* bare (100) face of TiN vs. amorphous SiO2 with 4.1 OH per nm², initial uptake of trimethylindium after the inhibitor (dimethylamino)trimethylsilane (100 Pa; a layer with a one-molecule gap in each cell wherever it stays), 10 Pa precursor partial pressure: transition-state theory on rev-vdW-DF2//r2SCAN+rVV10 (no better than guessing on published processes) (remark: this method missed its lab check on sticking probabilities; first steps on ideal surfaces, not a film's selectivity; one patch of a glass that a learned potential made; the limits are for a further step that takes 1 s or no time; the slab has a lower form; this approach missed its lab check on selectivity; uptake on SiO2 may be too high) lower end of the estimated range of log10 of the TiN(100) versus SiO2 uptake-rate ratio at 150 °C -0.8, lower end of the estimated range of log10 of the TiN(100) versus SiO2 uptake-rate ratio at 250 °C -3.0, log10 of the TiN(100)/SiO2 uptake rate ratio, upper limit, at 150 °C 8.0, log10 of the TiN(100)/SiO2 uptake rate ratio, upper limit, at 250 °C 6.8